First-principles data

Zr3N [P6322] by MACE-MPA-0 (machine-learned potential) -> E_f -0.9 eV/atom
Rb2InBiCl6 [R3] by HSE06 -> E_f -1.5 eV/atom
hexagonal TiPdP [P-62m] by HSE06 -> E_f -1.1 eV/atom
Ti2CuSn [P4/mmm] by PBEsol -> E_f -0.3 eV/atom
cubic ScNiCuAl [F-43m] by MACE-MPA-0 (machine-learned potential) -> E_f -0.5 eV/atom
CaScAu2Pb2 [P-3m1] by r2SCAN -> E_f -0.6 eV/atom
Ti3IrCuIn3 [P-6] by PBEsol -> E_f -0.4 eV/atom
orthorhombic Mo3Rh [Immm] by MACE-MPA-0 (machine-learned potential) -> E_f 0.1 eV/atom